With DD-RSH-CAM, we obtain for a tellurium-on-bismuth antisite in Bi$_2$TeO$_6$ (P2$_1$/c, no. 14) a (+/-) level relative to the valence band maximum of 4.37 eV and a (+/-) level's depth below the conduction band minimum of 1.72 eV. Calculations on a missing tellurium atom in Cu$_2$In$_2$TeS$_3$ (C2, no. 5) with r2SCAN with HSE06 band edges yield a (2+/0) level relative to the valence band maximum of 0.02 eV and a (2+/0) level's depth below the conduction band minimum of 1.03 eV.